DFT results

* Ga2AlAs2Sb in Pmn21, (100) surface, 4.1 Å film: PBEsol surface energy γ 0.55 J/m^2
* (100) GeSc2Se2Te2 surface in Imm2, 8.4-Å-thick slab: LDA valence band maximum below the vacuum level 4.76 eV